Computed values

Sc2In2P3F3 (space group C2, #5), -3% uniaxial strain along [010] / evGW0@r2SCAN / calculated energy gap 1.4 eV
Ti4AuC2As (space group P-6m2, #187) / r2SCAN / lattice parameter along the a axis 3.137 angstrom / lattice parameter c 12.78 angstrom / ρ 7.435 g/cc / mean nearest-neighbour distance 2.291 angstrom / shortest C–neighbor distance in the first coordination shell 2.140 angstrom / longest C bond length in the first coordination shell 2.151 angstrom